First-principles data

MACE-MPA-0 (machine-learned potential) predicts that monoclinic ZrNb3 [P2/m] has a ΔH_f of 0.05 eV atom⁻¹. PET-OMAD-S (machine-learned potential) predicts that tetragonal CsCaIBr2 [P4/mmm] has a ΔH_f of -1.98 eV atom⁻¹.